Calculated properties

rhombohedral Na2TiTeO6 (R-3), (11-20) facet, 8.1 Å thick layer; N12 (remark: doubtful: it includes the strain energy of another functional's geometry); surface energy σ 0.96 J m⁻²